bare MgO(100), one impact of a neutral 25 eV Ar atom, incident along the normal, aimed at a point 0.1 Å from the highest Mg atom, on a line that passes 0.10 Å from Mg at the top and 0.09 Å from O 2.1 Å below the top, slab at 0 K, at the moment of the greatest force on the projectile; r2SCAN molecular dynamics (remark: the total energy wasn't well conserved; one trajectory, not a mean); instantaneous projectile kinetic energy: 9.70 eV
β-Si3N4(0001), 6.0 nm⁻² NH2 + 6.0 nm⁻² NH, + 2.7 nm⁻² HCl, one impact of a neutral 50 eV Ar atom, incident along the normal, on a line that passes 1.67 Å from Cl 1.9 Å above the top and 1.51 Å from H 0.5 Å above the top, slab at 0 K, depths below the host's highest atom, negative above it; r2SCAN molecular dynamics (remark: one trajectory, not a mean); kinetic energy of the impinging particle at a simulation time of 0.8 fs: 50.01 eV; kinetic energy of the impinging particle at a simulation time of 5 fs: 49.92 eV; kinetic energy of the impinging particle at a simulation time of 9.2 fs: 49.31 eV; kinetic energy of the impinging particle at a simulation time of 13.4 fs: 47.05 eV; kinetic energy of the impinging particle at a simulation time of 17.7 fs: 43.25 eV; kinetic energy of the impinging particle at a simulation time of 22.2 fs: 42.16 eV
amorphous SiO2 with 4.1 Si-CH3 per nm², one impact of a neutral 25 eV Ar atom, incident along the normal, on a line that passes 0.98 Å from H 1.2 Å above the top and 1.54 Å from H 1.4 Å above the top, slab at 0 K, at the moment of the greatest force on the projectile; r2SCAN molecular dynamics (remark: the total energy wasn't well conserved; one trajectory, not a mean; a learned potential made the glass); instantaneous projectile kinetic energy: 6.08 eV
bare (100) face of Si with tilted dimers in p(2×2) periodicity, one impact of a neutral 25 eV Br atom, 0° off normal, aimed 0.1 Å from the uppermost Si, initial line of flight 0.10 Å from top Si and 1.82 Å from Si at depth 1.4 Å, T_sub = 0 K, depth w.r.t. the uppermost host atom (+ below, − above); r2SCAN molecular dynamics (remark: one trajectory, not a mean); kinetic energy of the impinging particle at a simulation time of 66.2 fs: 4.86 eV; kinetic energy of the impinging particle at a simulation time of 102.8 fs: 4.10 eV; kinetic energy of the impinging particle at a simulation time of 210.7 fs: 0.47 eV; kinetic energy of the impinging particle at a simulation time of 314 fs: 1.34 eV; kinetic energy of the impinging particle at a simulation time of 395 fs: 0.55 eV